DFT results

Q: What does PBEsol give for rutile-phase TiO₂ (epitaxial (100) film, 0% in-plane biaxial strain, I212121 symmetry) (remark: not checked against measurements; its symmetry isn't settled)?
A: The ΔE_strain relative to the unstrained structure is 0.0 meV per formula unit and the mean in-plane stress σ∥ (tension positive) is 0.0 GPa.

Task: estimate the LDA result for rutile TiO2 with 1 Si for Ti in 8 formula units ((110) film clamped to the lattice of SnO2, space group P1) (remark: not checked against measurements; for one orientation of the dopants).
Answer: ΔE_strain relative to the unstrained structure 387.1 meV per formula unit, mean in-plane stress σ∥ (tension positive) 13.9 GPa, εin-plane imposed through the basal lattice constant (tensile strain positive) 4.84 % and in-plane misfit strain from the c lattice constant (tensile positive) 10.27 %

Q: What does PBEsol give for the Sr₃Ti₂O₇ member of the Ruddlesden-Popper homologous series ((001) film at -3% biaxial strain, space group Ccce) (remark: not checked against measurements)?
A: The ΔE_strain relative to the unstrained structure is 254.9 meV per formula unit and the mean in-plane stress σ∥ (tension positive) is -8.3 GPa.

Q: What does PBEsol give for MgO (halite structure) (epitaxial (001) film, -2% in-plane biaxial strain, I4/mmm symmetry) (remark: not checked against measurements)?
A: The ΔE_strain relative to the unstrained structure is 16.9 meV per formula unit and the mean in-plane stress σ∥ (tension positive) is -7.6 GPa.

Task: estimate the PBEsol result for TiO₂ in the rutile structure with Al on 2 of the Ti sites and 1 O site left vacant in 16 formula units ((001) film, biaxial strain ε = +1%, minimum-energy configuration among those sampled, Cm space group) (remark: not checked against measurements; the rutile cell can't hold a distortion that may lower it).
Answer: ΔE_strain relative to the unstrained structure 5.8 meV per formula unit and mean in-plane stress σ∥ (tension positive) 2.9 GPa

Q: What does LDA give for Al-doped rutile TiO₂ with 1 Al replacing Ti and 1 interstitial H per 8 formula units ((110) epilayer, -2% biaxial strain, most stable atomic arrangement identified, sp. gr. P1) (remark: not checked against measurements)?
A: The ΔE_strain relative to the unstrained structure is 42.2 meV per formula unit and the mean in-plane stress σ∥ (tension positive) is -11.7 GPa.

Task: estimate the r²SCAN+rVV10 result for perovskite BaZrO3 ((001) film at 0% biaxial strain, space group I4/mcm) (remark: not checked against measurements; its symmetry isn't settled).
Answer: ΔE_strain relative to the unstrained structure 0.0 meV per formula unit and mean in-plane stress σ∥ (tension positive) 0.1 GPa

Q: What does r²SCAN+rVV10 give for rock-salt MgO with 2 Be for Mg in 16 formula units (one quasi-random cell, (001) film at +2% biaxial strain, space group P1) (remark: not checked against measurements)?
A: The ΔE_strain relative to the unstrained structure is 11.9 meV per formula unit and the mean in-plane stress σ∥ (tension positive) is 5.0 GPa.

Q: What does r²SCAN+rVV10 give for the Ca₂ZrO₄ member of the Ruddlesden-Popper homologous series (Pbca phase, (001) film at a biaxial misfit strain of 0%) (remark: not checked against measurements)?
A: The ΔE_strain relative to the unstrained structure is 11.6 meV per formula unit and the mean in-plane stress σ∥ (tension positive) is 0.0 GPa.

Task: estimate the PBEsol result for (La, Al) co-substituted perovskite SrTiO₃ (1 La on Sr sites and 1 Al on Ti sites per 4 formula units) ((001) epilayer, 0% biaxial strain, most stable atomic arrangement identified, sp. gr. P1) (remark: not checked against measurements; for one orientation of the dopants).
Answer: ΔE_strain relative to the unstrained structure 1.1 meV per formula unit and mean in-plane stress σ∥ (tension positive) 0.9 GPa

Q: What does PBEsol give for perovskite SrTiO3 with 3 Ba for Sr in 4 formula units (lowest arrangement found, (001) film at +3% biaxial strain, space group Pmm2) (remark: not checked against measurements; for one orientation of the dopants)?
A: The ΔE_strain relative to the unstrained structure is 46.7 meV per formula unit and the mean in-plane stress σ∥ (tension positive) is 4.0 GPa.

Task: estimate the LDA result for TiO₂ in the rutile structure with Ga on 2 of the Ti sites and 1 O site left vacant in 8 formula units ((110) epilayer, +2% biaxial strain, most stable atomic arrangement identified, sp. gr. P1) (remark: not checked against measurements; for one orientation of the dopants).
Answer: ΔE_strain relative to the unstrained structure 32.8 meV per formula unit and mean in-plane stress σ∥ (tension positive) 7.8 GPa

Task: estimate the LDA result for rutile TiO2 with 1 Sn for Ti in 8 formula units ((110) film clamped to the lattice of SnO2, space group Cm) (remark: not checked against measurements).
Answer: ΔE_strain relative to the unstrained structure 243.3 meV per formula unit, mean in-plane stress σ∥ (tension positive) 16.3 GPa, εin-plane imposed through the basal lattice constant (tensile strain positive) 3.21 % and in-plane misfit strain from the c lattice constant (tensile positive) 8.10 %

Task: estimate the LDA result for rutile TiO2 with 2 La for Ti and 1 O vacancy in 8 formula units (lowest arrangement found, (110) film at +2% biaxial strain, space group P1) (remark: not checked against measurements; the rutile cell is partly reconstructed; for one orientation of the dopants).
Answer: ΔE_strain relative to the unstrained structure 17.9 meV per formula unit and mean in-plane stress σ∥ (tension positive) 4.0 GPa

Task: estimate the PBEsol result for TiO₂ in the rutile structure with Sc on 2 of the Ti sites and 1 O site left vacant in 8 formula units (most stable of the arrangements considered, (110) epilayer, 0% equibiaxial strain, symmetry Imm2) (remark: not checked against measurements; for one orientation of the dopants).
Answer: ΔE_strain relative to the unstrained structure 0.0 meV per formula unit and mean in-plane stress σ∥ (tension positive) 0.0 GPa

Q: What does r²SCAN+rVV10 give for CaHfO₃ with the perovskite structure (biaxially strained (001) film, ε = 0%, Pnma structure) (remark: not checked against measurements; functionals give different space groups)?
A: The ΔE_strain relative to the unstrained structure is 0.1 meV per formula unit and the mean in-plane stress σ∥ (tension positive) is 0.1 GPa.

Q: What does PBEsol give for TiO₂ in the rutile structure with Y on 2 of the Ti sites and 1 O site left vacant in 8 formula units ((101) film strained to lattice-match MoO₂, minimum-energy configuration among those sampled, P1 space group) (remark: not checked against measurements)?
A: The ΔE_strain relative to the unstrained structure is 5.8 meV per formula unit, the mean in-plane stress σ∥ (tension positive) is -0.2 GPa, the εin-plane imposed through the basal lattice constant (tensile strain positive) is 2.06 % and the in-plane misfit strain from the c lattice constant (tensile positive) is -11.12 %.

Q: What does LDA give for TiO₂:Ge (rutile, 1 Ge_Ti in 8 f.u.) ((101) film coherently strained to MoO₂, space group P1) (remark: not checked against measurements)?
A: The ΔE_strain relative to the unstrained structure is 127.9 meV per formula unit, the mean in-plane stress σ∥ (tension positive) is 12.6 GPa, the εin-plane imposed through the basal lattice constant (tensile strain positive) is 6.21 % and the in-plane misfit strain from the c lattice constant (tensile positive) is -5.42 %.

Task: estimate the PBEsol result for TiO₂:Hf (rutile, 1 Hf_Ti in 8 f.u.) (P1̄ phase under (101) epitaxial strain to match IrO₂) (remark: not checked against measurements; for one orientation of the dopants).
Answer: ΔE_strain relative to the unstrained structure 27.7 meV per formula unit, mean in-plane stress σ∥ (tension positive) -6.6 GPa, εin-plane imposed through the basal lattice constant (tensile strain positive) -3.42 % and in-plane misfit strain from the c lattice constant (tensile positive) 5.98 %

Task: estimate the LDA result for anatase (TiO₂)_8 containing 1 substitutional Sn at Ti positions (monoclinic Cm-phase film, (101) orientation, biaxial strain of +2%) (remark: not checked against measurements).
Answer: ΔE_strain relative to the unstrained structure 25.1 meV per formula unit and mean in-plane stress σ∥ (tension positive) 5.7 GPa

Task: estimate the LDA result for KNbO₃ with the perovskite structure ((001) film at +2% biaxial strain, space group Amm2) (remark: not checked against measurements).
Answer: ΔE_strain relative to the unstrained structure 31.3 meV per formula unit and mean in-plane stress σ∥ (tension positive) 4.2 GPa

Task: estimate the LDA result for KTaO₃ with the perovskite structure ((001) film at +1% biaxial strain, space group Amm2) (remark: not checked against measurements).
Answer: ΔE_strain relative to the unstrained structure 20.0 meV per formula unit and mean in-plane stress σ∥ (tension positive) 4.7 GPa

Task: estimate the r²SCAN+rVV10 result for Be-doped rock-salt MgO (1 Be replacing Mg in 16 formula units) (epitaxial (001) film fully strained on NbN, monoclinic Cm phase) (remark: not checked against measurements).
Answer: ΔE_strain relative to the unstrained structure 89.7 meV per formula unit, mean in-plane stress σ∥ (tension positive) 12.4 GPa and biaxial misfit strain (+ tensile, − compressive) 5.51 %

Task: estimate the PBEsol result for rutile-phase TiO₂ ((101) film coherently strained to MoO₂, space group P1) (remark: not checked against measurements).
Answer: ΔE_strain relative to the unstrained structure 83.5 meV per formula unit, mean in-plane stress σ∥ (tension positive) 9.2 GPa, εin-plane imposed through the basal lattice constant (tensile strain positive) 5.49 % and in-plane misfit strain from the c lattice constant (tensile positive) -5.65 %

Task: estimate the r²SCAN+rVV10 result for TiO₂ in the rutile structure with Al on 2 of the Ti sites and 1 O site left vacant in 8 formula units ((101) epilayer, -2% biaxial strain, most stable atomic arrangement identified, sp. gr. P1) (remark: not checked against measurements).
Answer: ΔE_strain relative to the unstrained structure 26.9 meV per formula unit and mean in-plane stress σ∥ (tension positive) -7.4 GPa

Task: estimate the PBEsol result for rutile TiO2 with 1 Al for Ti and 1 Ta for Ti in 8 formula units (lowest arrangement found, (101) film clamped to the lattice of MoO2, space group P1) (remark: not checked against measurements; for one orientation of the dopants).
Answer: ΔE_strain relative to the unstrained structure 88.9 meV per formula unit, mean in-plane stress σ∥ (tension positive) 10.0 GPa, εin-plane imposed through the basal lattice constant (tensile strain positive) 5.52 % and in-plane misfit strain from the c lattice constant (tensile positive) -5.96 %

Q: What does PBEsol give for perovskite NaTaO3 ((001) film at 0% biaxial strain, space group Pnma) (remark: not checked against measurements)?
A: The ΔE_strain relative to the unstrained structure is -0.2 meV per formula unit and the mean in-plane stress σ∥ (tension positive) is -0.1 GPa.

Q: What does LDA give for perovskite SrTiO3 with 1 Zr for Ti in 4 formula units ((001) film at +2% biaxial strain, space group P1) (remark: not checked against measurements; for one orientation of the dopants)?
A: The ΔE_strain relative to the unstrained structure is 50.5 meV per formula unit and the mean in-plane stress σ∥ (tension positive) is 4.9 GPa.

Task: estimate the PBEsol result for rutile-phase TiO₂ ((001)-oriented film strained by 50% of its lattice mismatch with WO₂, I4̄ phase) (remark: not checked against measurements).
Answer: ΔE_strain relative to the unstrained structure 56.0 meV per formula unit, mean in-plane stress σ∥ (tension positive) 7.8 GPa and biaxial misfit strain (+ tensile, − compressive) 3.23 %

Q: What does LDA give for (Al + Ta)-doped rutile TiO₂ (8-f.u. cell, Ti sites substituted with 1 Al and 1 Ta) (pseudomorphic (110) film on SnO₂, lowest-energy arrangement identified, monoclinic Cm) (remark: not checked against measurements; functionals give different space groups; for one orientation of the dopants)?
A: The ΔE_strain relative to the unstrained structure is 344.2 meV per formula unit, the mean in-plane stress σ∥ (tension positive) is 20.3 GPa, the εin-plane imposed through the basal lattice constant (tensile strain positive) is 3.82 % and the in-plane misfit strain from the c lattice constant (tensile positive) is 8.99 %.

Q: What does LDA give for perovskite SrZrO3 ((001) film at -2% biaxial strain, space group P21/m) (remark: not checked against measurements)?
A: The ΔE_strain relative to the unstrained structure is 52.7 meV per formula unit and the mean in-plane stress σ∥ (tension positive) is -6.5 GPa.

Task: estimate the LDA result for the Sr₅Ti₄O₁₃ member of the Ruddlesden-Popper homologous series ((001) film at -3% biaxial strain, space group Ccce) (remark: not checked against measurements).
Answer: ΔE_strain relative to the unstrained structure 488.6 meV per formula unit and mean in-plane stress σ∥ (tension positive) -9.8 GPa